Calculations on ErSm$_3$O$_6$ (Ia-3, No. 206) with r2SCAN yield an electronic permittivity by r2SCAN of 3.88. Calculations on xenotime-type DyAsO$_4$ with r2SCAN yield an electronic permittivity by r2SCAN of 3.36.